tetragonal Sr2Ir4SbAs3 in P-4m2; r2SCAN; Sr 4d partial density of states at the Fermi level per eV per Sr atom 0.32; Ir 5d partial density of states at the Fermi level per eV per Ir atom 0.49; Sb 5s partial density of states at the Fermi level per eV per Sb atom 0.073; Sb 5p partial density of states at the Fermi level per eV per Sb atom 0.32; As 4s partial density of states at the Fermi level per eV per As atom 0.057; As 4p partial density of states at the Fermi level per eV per As atom 0.26